We ran LDA on the (1 0 0) CoGeRuSi surface in #4 (4.6 Å film) and found that its magnetization M is 0.00 Bohr magnetons per atom.
We ran PET-OMat-S (machine-learned potential) on Pt10In2AsP in Pmmm and found that its bulk modulus is 190 GPa.